Calculated properties

- LaAm2N3 (space group C2/m): r²SCAN spontaneous magnetization 1.41 T, electron spin polarisation at ε_F 98 %
- VNi2Ru (space group P4/mmm): r²SCAN reflectivity (450 nm) 67 %, reflectivity (550 nm) 69 %, reflectivity (633 nm) 69 %, reflectivity (650 nm) 69 %